DFT results

decomposition step of surface-bound cyclic C(CH2O)CHCHCHCH to cyclic C(CH2)CHCHCHCH plus adsorbed O on Pt(111) by harmonic transition-state theory on r2SCAN+rVV10//rev-vdW-DF2 (remark: the same calculation in rev-vdW-DF2 missed its lab check on barriers) → 200 °C forward rate constant, log10(k/s⁻¹) 3.2, 300 °C forward rate constant, log10(k/s⁻¹) 5.0, 400 °C forward rate constant, log10(k/s⁻¹) 6.3, lg(k_rev/s⁻¹) at 300 °C, site-normalised, unit coverages -0.8
CH3CH2CH2CH2* → CH3CH2CH2CH* + H* on the Mo/Si-terminated (110) surface of tetragonal MoSi2 by harmonic transition-state theory on rev-vdW-DF2 (remark: this method missed its lab check on barriers) → 200 °C forward rate constant, log10(k/s⁻¹) 7.9, 300 °C forward rate constant, log10(k/s⁻¹) 8.7, 400 °C forward rate constant, log10(k/s⁻¹) 9.4, lg(k_rev/s⁻¹) at 300 °C, site-normalised, unit coverages 6.7
SiH3Cl* dissociation into SiH2Cl* and H* on Si-terminated Mo3Si(110) with 5.9 preadsorbed I atoms per nm², 1.35 nm² cell by harmonic transition-state theory on optB88-vdW//rev-vdW-DF2 (remark: the same calculation in rev-vdW-DF2 missed its lab check on clean surfaces' barriers; the layer rearranges into a higher form than its reference, and a lower one may exist; getting through the layer probably has a higher barrier) → 200 °C forward rate constant, log10(k/s⁻¹) 1.8, 300 °C forward rate constant, log10(k/s⁻¹) 3.4, 400 °C forward rate constant, log10(k/s⁻¹) 4.5, lg(k_rev/s⁻¹) at 300 °C, site-normalised, unit coverages 12.3, log10 of the unblocked reaction probability per gas-surface encounter at 300 °C (no blocking by the layer) -9.0
surface reaction SiH3SiH2SiH2(a) → SiH3SiH2(a) + SiH2(a) on NiSi(010) terminated by both Ni and Si atoms (cell with b < a < c) by harmonic transition-state theory on optB88-vdW//rev-vdW-DF2 (remark: the same calculation in rev-vdW-DF2 missed its lab check on barriers; an adsorbate has partly split; the barrier may be far too high, as the path may not begin at the reactant's lowest pose) → 200 °C forward rate constant, log10(k/s⁻¹) 5.1, 300 °C forward rate constant, log10(k/s⁻¹) 6.5, 400 °C forward rate constant, log10(k/s⁻¹) 7.5
the reaction cyclo[CH(SiI2)CHCHCHCH]* → (Cp)* + SiI2* on Co/Si-terminated CoSi2(110) by harmonic transition-state theory on r2SCAN+rVV10//rev-vdW-DF2 (remark: the same calculation in rev-vdW-DF2 missed its lab check on barriers; further bonds break past the saddle) → 200 °C forward rate constant, log10(k/s⁻¹) 5.2, 300 °C forward rate constant, log10(k/s⁻¹) 6.6, 400 °C forward rate constant, log10(k/s⁻¹) 7.5
decomposition step of surface-bound cyclic C(CHCHO)CHCHCHCH to cyclic C(CHCH)CHCHCHCH plus adsorbed O on Rh(100) by harmonic transition-state theory on RPBE//rev-vdW-DF2 → 200 °C forward rate constant, log10(k/s⁻¹) -1.5, 300 °C forward rate constant, log10(k/s⁻¹) 1.0, 400 °C forward rate constant, log10(k/s⁻¹) 2.7, lg(k_rev/s⁻¹) at 300 °C, site-normalised, unit coverages 1.2, log10 of the reaction probability per gas-surface collision at 300 °C 0.0
reaction HCl* + O* → OH* + Cl* on Al/Ru-terminated RuAl(110) by harmonic transition-state theory on r2SCAN+rVV10//rev-vdW-DF2 (remark: the same calculation in rev-vdW-DF2 missed its lab check on barriers; the slab's lower magnetic state isn't used) → log10 of the forward rate coefficient in s⁻¹ per surface site at 200 °C, for unit coverages of the reactants 13.0, log10 of the forward rate coefficient in s⁻¹ per surface site at 300 °C, for unit coverages of the reactants 13.0, log10 of the forward rate coefficient in s⁻¹ per surface site at 400 °C, for unit coverages of the reactants 12.9, lg(k_rev/s⁻¹) at 300 °C, site-normalised, unit coverages 5.0
reaction Ir(MeCp)(cod)* + O* → Ir(MeCp)* + cyclo[CH(O)CH2CH2CHCHCH2CH2CH]* on Ir(100), cod: 1,5-cyclooctadiene by harmonic transition-state theory on r2SCAN+rVV10//rev-vdW-DF2 (remark: the same calculation in rev-vdW-DF2 missed its lab check on barriers; the path may rise further; only an estimate, as no saddle converged; further bonds break past the saddle) → log10 of the forward rate coefficient in s⁻¹ per surface site at 200 °C, for unit coverages of the reactants -11.4, log10 of the forward rate coefficient in s⁻¹ per surface site at 300 °C, for unit coverages of the reactants -6.9, log10 of the forward rate coefficient in s⁻¹ per surface site at 400 °C, for unit coverages of the reactants -3.8, lg(k_rev/s⁻¹) at 300 °C, site-normalised, unit coverages -36.8
CH3CH(CH3)N* → CH3C(CH3)N* + H* on Al/Cu-terminated η2-CuAl(001) (axes b < c < a) by harmonic transition-state theory on r2SCAN+rVV10//rev-vdW-DF2 (remark: the same calculation in rev-vdW-DF2 missed its lab check on barriers) → 200 °C forward rate constant, log10(k/s⁻¹) 10.7, 300 °C forward rate constant, log10(k/s⁻¹) 11.0, 400 °C forward rate constant, log10(k/s⁻¹) 11.3, lg(k_rev/s⁻¹) at 300 °C, site-normalised, unit coverages 8.6
reaction Ni(PF3)* → Ni* + PF3* on Ni-terminated δ-Ni2Si(100) (axes b < a < c) precovered with 1.9 PF3 per nm², 1.05 nm² cell by harmonic transition-state theory on optB88-vdW//rev-vdW-DF2 (remark: the same calculation in rev-vdW-DF2 missed its lab check on clean surfaces' barriers) → 200 °C forward rate constant, log10(k/s⁻¹) 3.1, 300 °C forward rate constant, log10(k/s⁻¹) 4.8, 400 °C forward rate constant, log10(k/s⁻¹) 5.9, lg(k_rev/s⁻¹) at 300 °C, site-normalised, unit coverages 5.0
the reaction Ir(C2H4)* → Ir* + C2H4* on Al/Ir-terminated IrAl(110) precovered with 5.9 AlCl per nm², 1.02 nm² cell by harmonic transition-state theory on RPBE//rev-vdW-DF2 (remark: the layer rearranges into a higher form than its reference, and a lower one may exist; only an estimate, as no saddle converged) → 200 °C forward rate constant, log10(k/s⁻¹) -11.7, 300 °C forward rate constant, log10(k/s⁻¹) -7.5, 400 °C forward rate constant, log10(k/s⁻¹) -4.6
reaction Ru(C2H5)Cp(CO)2* + O* → Ru(C2H5)(CO)2* + cyclo[CH(O)CHCHCHCH]* on Ru(0001) precovered with 5.0 O per nm², 1.59 nm² cell by harmonic transition-state theory on rev-vdW-DF2 (remark: this method missed its lab check on clean surfaces' barriers; the barrier may be too high, as the path starts above the reactants' lowest state; only an estimate, as no saddle converged; may be too fast, as any rise to the separated fragments isn't counted) → log10 of the forward rate coefficient in s⁻¹ per surface site at 200 °C, for unit coverages of the reactants -7.0, log10 of the forward rate coefficient in s⁻¹ per surface site at 300 °C, for unit coverages of the reactants -3.3, log10 of the forward rate coefficient in s⁻¹ per surface site at 400 °C, for unit coverages of the reactants -0.7